| compound | symmetry | system | experiment | theory | remark | result |
|---|---|---|---|---|---|---|
| CaScSe2 | R-3m | (10-10) surface, 5.7 Å film | - | MACE-MPA-0 (machine-learned potential) | - | E_surf 0.84 J m-2 |
| (010) brookite titanium dioxide surface | #61 | 9.2 Å film | TiO2 (brookite, Pbca): mean surface energy = 1 J/m² (calorimetry) | Buckingham (force field) | - | E_surf 2.17 J m-2 |
| Sc2MnNiO6 | P21/c | (010) surface, 10.7 Å film | - | r2SCAN+rVV10 | not the ground state | ionization potential 5.89 eV |
| Au2 Mg1 Mn1 | - | (110)-cut slab, about 9 Å thick, with Cd for the outermost Mg | - | DFT (PBEsol) | - | magnetic moment per atom 1.03 Bohr magnetons per atom |
| Mo1 V5 | #164 | neutral Mo vacancy, 36-atom cell | - | DFT (PBEsol) | - | DOS near E_F (about ±0.4 eV) 1.427 states/eV per atom |
| Hf3 Pt4 Si4 Ta1 | #6 | - | - | DFT (r2SCAN) | - | average distance d_avg from Hf to the 15 nearest atoms 3.020 angstrom; average distance d_avg from Ta to the 15 nearest atoms 3.006 angstrom |
| ScGe (scandium monogermanide) | - | (001)-cut slab, about 10 Å thick, with Y for the outermost Sc | - | DFT (PBEsol) | - | vacuum work function 2.77 eV |
| ordered Hf1.5Zr0.5NbN3 | #187 | neutral Nb-on-Hf antisite (site 2 of 2), 48-atom cell, from the pure elements | - | PET-MAD-S 1.6 (machine-learned potential) | - | E_f 0.88 eV |
| Pd5 Ti3 | #123 | As substituting for Ti (next to 10 Pd and 4 Ti), 8.33% As | - | DFT (r2SCAN) | - | a-axis lattice constant 3.270 angstrom; c-axis length 11.52 angstrom; mean distance between the dopant and its 14 nearest neighbours 2.905 angstrom; change in average atomic volume -0.070 % |
| Be1 S2 Zn1 | #8 | - | - | r2SCAN+D4 | - | cell volume per atom 16.7 Å³ per atom |
| (111) Ir3 U1 surface | #221 | 11.6 Å film | bulk Ir3 U1 (AuCu3 type, Pm-3m): band gap = 0 eV (a metal, no gap) | HSEsol | - | calculated E_g 0.00 eV |
| (100) Fe1 S2 Tl1 surface | #12 | 10.1 Å film | - | DFT-LDA | not the ground state; doubtful | DOS near E_F (about ±0.2 eV) 0.725 states/eV per atom |
| Cu2 S1 Te2 Zr1 | #12 | - | - | DFT (r2SCAN) | - | electron band mass 0.94 m0 |
| alpha-triphosphorus pentanitride | #15 | As substituting for P (site 1 of 2), 1 in 12 | P3N5 (amorphous): optical gap = 5.1 eV (film, approximate value) | r2SCANh | - | calculated widest band gap in the vicinity of the Fermi level 4.873 eV; calculated energy separation between the highest filled and lowest empty states 4.873 eV |
| D03 Fe3Ge | - | Ag substituting for Fe (next to 4 Fe and 4 Ge), 8.33% Ag | - | MS1 | - | DOS near E_F (about ±0.4 eV) 0.575 states/eV per atom; spin polarization ratio near the Fermi energy -10.38 %; total spin magnetic moment of the cell 23.14 Bohr magnetons; highest spin magnetic moment among all atomic sites 2.553 Bohr magnetons |
| Ni4 Rh1 Sc1 | #216 | Co substituting for Ni, 1 in 16 | - | DFT (PBEsol) | - | a-axis lattice constant 6.654 angstrom; mean distance between the dopant and its 6 nearest neighbours 2.341 angstrom; change in average atomic volume 0.163 % |